{"formula": "amorphous In-Ga-Zn-O (In:Ga:Zn = 3:1:1)", "case": "O atom (neighbours In at 2.12 Å (which has 4 O), In at 2.13 Å (4 O), In at 2.28 Å (6 O), In at 2.40 Å (6 O); 2.31 Å from the defect) at an O vacancy (charge +2; the missing O was bonded to 2 In and 2 Zn; nearest metals Zn at 2.1 Å, In at 2.2 Å, In at 2.4 Å, Zn at 3.1 Å and In at 3.8 Å), broadened by 1 eV, energy scale aligned to the experimental peak of ZnO", "xc": "LAK with a full core hole on r2SCAN geometries", "remark": "such values missed their lab check; a learned potential made the glass", "X-ray absorption onset E_onset at the O K edge (0.25 Mb criterion) [eV]": 530.95, "intensity-weighted mean energy of the O K-edge absorption (528–548 eV) [eV]": 537.79, "energy of the 1st of 2 peaks in the oxygen K-edge X-ray absorption spectrum [eV]": 533.1, "O K-edge XAS peak position (peak 2 of 2) [eV]": 536.8}